Calculated properties

When Zn5Al4 in I4/mmm, tetragonal is calculated with r2SCAN, the atomic volume is 15.2 Å^3/atom.